Compound, Space group, Functional, Result
Sn2MoO7, P2_1/c, r2SCAN+rVV10, atomic volume 12.0 Å^3/atom
MnFe(PO4)2, Pmc21, r2SCAN+U, calculated min. direct gap 1.49 eV
Ba2Cu2Se3, Pnma, DFT-r2SCAN, crystallographic density Dx 5.95 g cm⁻³; energy relative to competing phases 59 meV/atom; cohesive energy Ec 4.15 eV/atom
LaFeSi2, Cmcm, DFT-r2SCAN, formation energy from the elements -0.58 eV/atom